- Si(111):H (1 H per top Si), etch step (*Si)3Si• + NF3(g) → (*Si)3SiF + NF2(g) (the dangling bond taking F from NF3), 1.15 nm² slab model: HSE06-D3(BJ)//r2SCAN+rVV10 (remark: not checked against measurements) reactant adsorption energy (negative if bound) -0.12 eV, energy of reaction for infinitely separated reactants and products -3.18 eV, E(adsorbed products) − E(separated reactants) -3.29 eV, E_des of the gaseous product 0.11 eV
- α-quartz SiO2(10-10) with 7.6 vicinal silanols per nm², reaction O-H* + SiMe3(NMe2) → O-SiMe3* + HNMe2 (first ligand exchange), lateral cell area of 1.31 nm²: ωB97M-V//r2SCAN+rVV10 (remark: not checked against measurements) adsorption energy before reaction (negative if bound) -0.93 eV, reaction energy for the lowest-energy site found, between separated reactants and separated products -0.90 eV